Computed values

ordered In0.6Al0.4Sb (C2/m, monoclinic) / DFT-r2SCAN / E_form -0.01 eV atom⁻¹